First-principles data

Crystal	Case	Method	Remark	Apparent activation barrier, referenced to the gas-phase reactant [eV]
CH$_{3}$CH$_{2}$I* dissociation to C$_{2}$H$_{5}$* + I* on C$_{6}$H$_{6}$/Mo(110) with 1.7 C$_{6}$H$_{6}$ species/nm²	1.75 nm² surface supercell	rev-vdW-DF2	this method missed its lab check on clean surfaces' barriers; any barrier to entering the layer is left out; further bonds break past the saddle	-1.30
CH$_{3}$OH* dissociation to CH$_{3}$O* + H* on CO/Ru(0001) with 5.9 CO species/nm²	1.02 nm² surface supercell	r²SCAN+rVV10//rev-vdW-DF2	the same calculation in rev-vdW-DF2 missed its lab check on clean surfaces' barriers; any barrier to entering the layer is left out	-0.17